Computed values

compound	symmetry	system	theory	remark	A_iso(¹³⁹La) [MHz]	axial component T of the ¹³⁹La A-tensor (A∥ = a_iso + 2T) [MHz]
hexagonal La2O3	P-3m1	Al on La's site next to N on O's site, charge +2, spin 1/2, on the O site with 4 La at a mean 2.39 Å, about C1 symmetry, nucleus: La with 7 O at 2.39 to 2.75 Å, 5.42 Å from the atom with the most spin	HSE06	the isotropic part lacks core polarization	5.09	1.22